DFT results

When the surface reaction cyclo[C(C)CCCHCHCH](a) → CCCHCHCHCC(a) on the Ru(10-15) facet is calculated with r²SCAN+rVV10//rev-vdW-DF2 (remark: the same calculation in rev-vdW-DF2 missed its lab check), the E_TS − E_IS, with the adsorbed reactant as initial state is 0.90 eV.
When the reaction Mo(C6H6)2* → Mo(cyclo[CCHCHCHCHCH])(C6H6)* + H* on Mo(110) precovered with 1.7 C6H6 per nm² (surface cell area 1.75 nm²) is calculated with RPBE//rev-vdW-DF2 (remark: the reactant is unbound in this method, so this means little), the E_TS − E_IS, with the adsorbed reactant as initial state is 0.71 eV.